Simulation summary

formula & symmetry & case & theory & remark & result \\
\hline
AsP5 & No. 8 & two-dimensional (2D) nanosheet, number of layers: 3 & r²SCAN+D3(BJ) & - & cleavage energy 0.45 J/m² \\
TiNbCN & No. 187 & V_{Nb}^{0} center (next to 4 C and 1 N), 36-atom host supercell, chemical potentials taken from the elemental phases & vdW-DF3-opt1 & doubtful: it includes the strain energy of another functional's geometry & formation enthalpy 4.50 eV \\